First-principles data

Formula; Space group; Method; Result
Sc3As2S; Immm; r²SCAN+rVV10; total magnetic moment per atom 0.00 μ_B/atom
Ti12Tl5C8; R3m, no. 160; r²SCAN; "crystallographic density D_x 8.01 g/cc; energy relative to the most stable decomposition products 32 meV per atom; cohesion energy 5.85 eV atom⁻¹; Fermi-level density of states 0.35 per eV per atom"